Simulation summary

| crystal | space group | case | method | remark | result |
|---|---|---|---|---|---|
| BiSb3Te6 | R-3m, rhombohedral | p-type transport | HSE06 + spin-orbit coupling | - | highest power factor over relaxation time (900 K) 59 ×10¹⁰ W/(m K² s) |
| Rb3(B12H12)Cl | R-3m, rhombohedral | p-type transport | HSE06 + spin-orbit coupling | The holes are so heavy that they may hop rather than move in bands, which the calculation assumes | highest power factor over relaxation time (300 K) 12 ×10¹⁰ W/(m K² s); highest power factor over relaxation time (600 K) 13 ×10¹⁰ W/(m K² s); highest power factor over relaxation time (900 K) 13 ×10¹⁰ W/(m K² s) |
| Bi4GeSe7 | P-3m1, trigonal | electrons in the conduction band | HSE06 + spin-orbit coupling | - | highest power factor over relaxation time (300 K) 1.7 ×10¹⁰ W/(m K² s); highest power factor over relaxation time (600 K) 4.5 ×10¹⁰ W/(m K² s); highest power factor over relaxation time (900 K) 11 ×10¹⁰ W/(m K² s) |
| ScAlO3 | P21/m | electrons | HSE06 + spin-orbit coupling | - | highest power factor over relaxation time (300 K) 9.3 ×10¹⁰ W/(m K² s); highest power factor over relaxation time (600 K) 20 ×10¹⁰ W/(m K² s); highest power factor over relaxation time (900 K) 28 ×10¹⁰ W/(m K² s) |
| Cu2ZnGeSe2S2 | Fmm2 | holes | HSE06 + spin-orbit coupling | - | highest power factor over relaxation time (with a coefficient of at least 100 microvolt per K, 300 K) 5.5 ×10¹⁰ W/(m K² s) |
| Ba3Sr2Si2N6 | C2/c, monoclinic | electrons in the conduction band | r2SCAN + spin-orbit coupling | - | highest power factor over relaxation time (600 K) 7.4 ×10¹⁰ W/(m K² s); highest power factor over relaxation time (900 K) 13 ×10¹⁰ W/(m K² s) |
| YZnGe | P6_3/mmc, hexagonal | electrons in the conduction band | r2SCAN + spin-orbit coupling | The undoped crystal's own electrons and holes change the coefficient by 10 μV/K or more up to 10²¹ per cm³ at 300 K, up to 10²¹ at 600 K and up to 10²¹ at 900 K, and the second set's often at heavier doping and lower temperature too. Those values hang on the overlap, and on giving electrons and holes the same relaxation time. r2SCAN can close a real gap. HSE06 gives these bands no gap | highest power factor over relaxation time (600 K) 3.1 ×10¹⁰ W/(m K² s) |
| Ti3O3N2 | Cmcm, orthorhombic | p-type transport | HSE06 + spin-orbit coupling | - | highest power factor over relaxation time (with a coefficient of at least 100 microvolt per K, 600 K) 9.8 ×10¹⁰ W/(m K² s) |